Simulation summary

Nb6TeSe2 in C2/m by r2SCAN+rVV10 => volume 20 Å³ per atom
intermetallic Cs2Ga3 in I4/mmm by r2SCAN meta-GGA => volume 32 Å³ per atom
Sr2Ga3Ge4 (strontium gallium germanide) in Cmce by r2SCAN meta-GGA => volume 22 Å³ per atom
Tl3Cr2PuS6 (thallium chromium plutonium sulfide) in C2/m by r2SCAN meta-GGA => volume 23 Å³ per atom